Simulation summary

- CsScSe<sub>2</sub>O<sub>6</sub> (Pnma, #62): r²SCAN mean Cs on-site force constant 31 N/m, mean Sc on-site force constant 233 N/m, mean Se on-site force constant 568 N/m, mean O on-site force constant 224 N/m